Within HSE06, HfPd6Zn (P4/mmm) ((001) biaxial strain, ε = +1.5%) is found to have a volume of 15.5 A^3/atom.
In2Ni (Fm-3m) was studied in PBEsol, where its volume equals 19.2 A^3/atom.
CrCuTe4 (P2/m) was studied in PBEsol, where its volume equals 24.6 A^3/atom.
NiAs-type ScTe (P63/mmc) was studied in r2SCAN+SOC, where its volume equals 25.6 A^3/atom.